Calculated properties

LaPO4 [P21/c], holes
functional: HSE06 with spin–orbit coupling
thermoelectric power at 300 K and a carrier density of 1e+18 cm⁻³: 650 μV/K
thermoelectric power at 300 K and a carrier density of 1e+19 cm⁻³: 453 μV/K
thermoelectric power at 300 K and a carrier density of 1e+20 cm⁻³: 264 μV/K
thermoelectric power at 300 K and a carrier density of 1e+21 cm⁻³: 119 μV/K

KBe2(BO3)F2 [R32], conduction electrons
functional: r²SCAN with spin–orbit coupling
thermoelectric power at 300 K and a carrier density of 1e+18 cm⁻³: -425 μV/K
thermoelectric power at 300 K and a carrier density of 1e+19 cm⁻³: -233 μV/K
thermoelectric power at 300 K and a carrier density of 1e+20 cm⁻³: -79 μV/K

ZnSnAs2 [P-4m2], conduction electrons
functional: r²SCAN with spin–orbit coupling
remark: The undoped crystal's own electrons and holes change the coefficient by 10 μV/K or more up to 10¹⁸ per cm³ at 600 K and up to 10¹⁹ at 900 K, and the second set's often at heavier doping and lower temperature too. Those values hang on the gap, and on giving electrons and holes the same relaxation time. r2SCAN usually makes a gap too narrow. HSE06 gives these bands a gap of 0.42 eV
thermoelectric power at 300 K and a carrier density of 1e+18 cm⁻³: -148 μV/K
thermoelectric power at 300 K and a carrier density of 1e+19 cm⁻³: -109 μV/K
thermoelectric power at 300 K and a carrier density of 1e+20 cm⁻³: -41 μV/K

Li4UO5 [I4/m], holes
functional: HSE06 with spin–orbit coupling
thermoelectric power at 300 K and a carrier density of 1e+18 cm⁻³: 656 μV/K
thermoelectric power at 300 K and a carrier density of 1e+19 cm⁻³: 459 μV/K
thermoelectric power at 300 K and a carrier density of 1e+20 cm⁻³: 274 μV/K
thermoelectric power at 300 K and a carrier density of 1e+21 cm⁻³: 139 μV/K

Sr2Hf3O8 [C2/m], conduction electrons
functional: r²SCAN with spin–orbit coupling
thermoelectric power at 300 K and a carrier density of 1e+18 cm⁻³: -577 μV/K
thermoelectric power at 300 K and a carrier density of 1e+19 cm⁻³: -380 μV/K
thermoelectric power at 300 K and a carrier density of 1e+20 cm⁻³: -197 μV/K
thermoelectric power at 300 K and a carrier density of 1e+21 cm⁻³: -66 μV/K

Y2Mo3O12 [Pba2], holes
functional: r²SCAN with spin–orbit coupling
remark: The holes are so heavy that they may hop rather than move in bands, which the calculation assumes
thermoelectric power at 300 K and a carrier density of 1e+18 cm⁻³: 816 μV/K
thermoelectric power at 300 K and a carrier density of 1e+19 cm⁻³: 618 μV/K
thermoelectric power at 300 K and a carrier density of 1e+20 cm⁻³: 420 μV/K
thermoelectric power at 300 K and a carrier density of 1e+21 cm⁻³: 224 μV/K

SrIr2B2 [Fddd], p-type carriers
functional: HSE06 with spin–orbit coupling
thermoelectric power at 300 K and a carrier density of 1e+18 cm⁻³: 7 μV/K
thermoelectric power at 300 K and a carrier density of 1e+19 cm⁻³: 7 μV/K
thermoelectric power at 300 K and a carrier density of 1e+20 cm⁻³: 8 μV/K
thermoelectric power at 300 K and a carrier density of 1e+21 cm⁻³: 18 μV/K

YGaO3 [C2/c], p-type carriers
functional: HSE06 with spin–orbit coupling
thermoelectric power at 300 K and a carrier density of 1e+18 cm⁻³: 623 μV/K
thermoelectric power at 300 K and a carrier density of 1e+19 cm⁻³: 426 μV/K
thermoelectric power at 300 K and a carrier density of 1e+20 cm⁻³: 234 μV/K
thermoelectric power at 300 K and a carrier density of 1e+21 cm⁻³: 81 μV/K

RhB [P6_3/mmc], conduction electrons
functional: r²SCAN with spin–orbit coupling
remark: The undoped crystal's own electrons and holes change the coefficient by 10 μV/K or more up to 10²¹ per cm³ at 300 K, up to 10²¹ at 600 K and up to 10²¹ at 900 K, and the second set's often at heavier doping and lower temperature too. Those values hang on the overlap, and on giving electrons and holes the same relaxation time. r2SCAN can close a real gap. HSE06 gives these bands no gap
thermoelectric power at 300 K and a carrier density of 1e+18 cm⁻³: 0 μV/K
thermoelectric power at 300 K and a carrier density of 1e+19 cm⁻³: 0 μV/K
thermoelectric power at 300 K and a carrier density of 1e+20 cm⁻³: 0 μV/K
thermoelectric power at 300 K and a carrier density of 1e+21 cm⁻³: 0 μV/K

La3PtGa5O14 [P321], electrons
functional: r²SCAN with spin–orbit coupling
remark: The electrons are so heavy that they may hop rather than move in bands, which the calculation assumes
thermoelectric power at 300 K and a carrier density of 1e+18 cm⁻³: -716 μV/K
thermoelectric power at 300 K and a carrier density of 1e+19 cm⁻³: -517 μV/K
thermoelectric power at 300 K and a carrier density of 1e+20 cm⁻³: -319 μV/K
thermoelectric power at 300 K and a carrier density of 1e+21 cm⁻³: -124 μV/K

Ca2VO3(AsO4) [Cm], conduction electrons
functional: HSE06 with spin–orbit coupling
remark: The electrons are so heavy that they may hop rather than move in bands, which the calculation assumes
thermoelectric power at 300 K and a carrier density of 1e+18 cm⁻³: -809 μV/K
thermoelectric power at 300 K and a carrier density of 1e+19 cm⁻³: -611 μV/K
thermoelectric power at 300 K and a carrier density of 1e+20 cm⁻³: -413 μV/K
thermoelectric power at 300 K and a carrier density of 1e+21 cm⁻³: -218 μV/K

YSc2N3 [P-3m1], electrons
functional: r²SCAN with spin–orbit coupling
remark: The undoped crystal's own electrons and holes change the coefficient by 10 μV/K or more up to 10¹⁹ per cm³ at 600 K and up to 10¹⁹ at 900 K, and the second set's often at heavier doping and lower temperature too. Those values hang on the gap, and on giving electrons and holes the same relaxation time. r2SCAN usually makes a gap too narrow. HSE06 gives these bands a gap of 0.91 eV
thermoelectric power at 300 K and a carrier density of 1e+18 cm⁻³: -446 μV/K
thermoelectric power at 300 K and a carrier density of 1e+19 cm⁻³: -252 μV/K
thermoelectric power at 300 K and a carrier density of 1e+20 cm⁻³: -92 μV/K
thermoelectric power at 300 K and a carrier density of 1e+21 cm⁻³: -24 μV/K

chalcopyrite ZnSnP2 [I-42d], electrons
functional: HSE06 with spin–orbit coupling
thermoelectric power at 300 K and a carrier density of 1e+18 cm⁻³: -222 μV/K
thermoelectric power at 300 K and a carrier density of 1e+19 cm⁻³: -96 μV/K
thermoelectric power at 300 K and a carrier density of 1e+20 cm⁻³: -109 μV/K
thermoelectric power at 300 K and a carrier density of 1e+21 cm⁻³: -53 μV/K

LaCuZnP2 [P3m1], conduction electrons
functional: HSE06 with spin–orbit coupling
thermoelectric power at 300 K and a carrier density of 1e+18 cm⁻³: -478 μV/K
thermoelectric power at 300 K and a carrier density of 1e+19 cm⁻³: -283 μV/K
thermoelectric power at 300 K and a carrier density of 1e+20 cm⁻³: -114 μV/K
thermoelectric power at 300 K and a carrier density of 1e+21 cm⁻³: -31 μV/K

Sr3GeS4 [Pmn2_1], conduction electrons
functional: HSE06 with spin–orbit coupling
thermoelectric power at 300 K and a carrier density of 1e+18 cm⁻³: -497 μV/K
thermoelectric power at 300 K and a carrier density of 1e+19 cm⁻³: -299 μV/K
thermoelectric power at 300 K and a carrier density of 1e+20 cm⁻³: -109 μV/K
thermoelectric power at 300 K and a carrier density of 1e+21 cm⁻³: -40 μV/K

CuNbS3 [Pnma], holes
functional: r²SCAN with spin–orbit coupling
remark: The undoped crystal's own electrons and holes change the coefficient by 10 μV/K or more up to 10¹⁹ per cm³ at 600 K and up to 10²⁰ at 900 K, and the second set's often at heavier doping and lower temperature too. Those values hang on the gap, and on giving electrons and holes the same relaxation time. r2SCAN usually makes a gap too narrow. HSE06 gives these bands a gap of 1.01 eV
thermoelectric power at 300 K and a carrier density of 1e+18 cm⁻³: 597 μV/K
thermoelectric power at 300 K and a carrier density of 1e+19 cm⁻³: 399 μV/K
thermoelectric power at 300 K and a carrier density of 1e+20 cm⁻³: 209 μV/K
thermoelectric power at 300 K and a carrier density of 1e+21 cm⁻³: 69 μV/K

LiGa [Fd-3m], p-type carriers
functional: HSE06 with spin–orbit coupling
thermoelectric power at 300 K and a carrier density of 1e+18 cm⁻³: -2 μV/K
thermoelectric power at 300 K and a carrier density of 1e+19 cm⁻³: -1 μV/K
thermoelectric power at 300 K and a carrier density of 1e+20 cm⁻³: 9 μV/K
thermoelectric power at 300 K and a carrier density of 1e+21 cm⁻³: 12 μV/K

Sc2S3 [Fddd], holes
functional: r²SCAN with spin–orbit coupling
thermoelectric power at 300 K and a carrier density of 1e+18 cm⁻³: 510 μV/K
thermoelectric power at 300 K and a carrier density of 1e+19 cm⁻³: 315 μV/K
thermoelectric power at 300 K and a carrier density of 1e+20 cm⁻³: 146 μV/K
thermoelectric power at 300 K and a carrier density of 1e+21 cm⁻³: 46 μV/K

beta-NaVO3 [Pnma], conduction electrons
functional: HSE06 with spin–orbit coupling
remark: The electrons are so heavy that they may hop rather than move in bands, which the calculation assumes
thermoelectric power at 300 K and a carrier density of 1e+18 cm⁻³: -782 μV/K
thermoelectric power at 300 K and a carrier density of 1e+19 cm⁻³: -583 μV/K
thermoelectric power at 300 K and a carrier density of 1e+20 cm⁻³: -386 μV/K
thermoelectric power at 300 K and a carrier density of 1e+21 cm⁻³: -200 μV/K

CaAgScF6 [P4_2nm], conduction electrons
functional: HSE06 with spin–orbit coupling
thermoelectric power at 300 K and a carrier density of 1e+18 cm⁻³: -439 μV/K
thermoelectric power at 300 K and a carrier density of 1e+19 cm⁻³: -246 μV/K
thermoelectric power at 300 K and a carrier density of 1e+20 cm⁻³: -87 μV/K

CaPdP2O7 [Imma], holes
functional: r²SCAN with spin–orbit coupling
remark: The undoped crystal's own electrons and holes change the coefficient by 10 μV/K or more up to 10¹⁸ per cm³ at 600 K and up to 10¹⁹ at 900 K, and the second set's often at heavier doping and lower temperature too. Those values hang on the gap, and on giving electrons and holes the same relaxation time. r2SCAN usually makes a gap too narrow. HSE06 gives these bands a gap of 2.38 eV
thermoelectric power at 300 K and a carrier density of 1e+18 cm⁻³: 670 μV/K
thermoelectric power at 300 K and a carrier density of 1e+19 cm⁻³: 471 μV/K
thermoelectric power at 300 K and a carrier density of 1e+20 cm⁻³: 271 μV/K
thermoelectric power at 300 K and a carrier density of 1e+21 cm⁻³: 55 μV/K

Ba2Cu2TeSF2 [P4mm], p-type carriers
functional: HSE06 with spin–orbit coupling
thermoelectric power at 300 K and a carrier density of 1e+18 cm⁻³: 505 μV/K
thermoelectric power at 300 K and a carrier density of 1e+19 cm⁻³: 307 μV/K
thermoelectric power at 300 K and a carrier density of 1e+20 cm⁻³: 121 μV/K
thermoelectric power at 300 K and a carrier density of 1e+21 cm⁻³: 47 μV/K

CdZn4Se4S [Imm2], conduction electrons
functional: HSE06 with spin–orbit coupling
thermoelectric power at 300 K and a carrier density of 1e+18 cm⁻³: -246 μV/K
thermoelectric power at 300 K and a carrier density of 1e+19 cm⁻³: -89 μV/K
thermoelectric power at 300 K and a carrier density of 1e+20 cm⁻³: -23 μV/K

α-HgI2, p-type carriers
functional: r²SCAN with spin–orbit coupling
thermoelectric power at 300 K and a carrier density of 1e+18 cm⁻³: 413 μV/K
thermoelectric power at 300 K and a carrier density of 1e+19 cm⁻³: 228 μV/K
thermoelectric power at 300 K and a carrier density of 1e+20 cm⁻³: 103 μV/K
thermoelectric power at 300 K and a carrier density of 1e+21 cm⁻³: 54 μV/K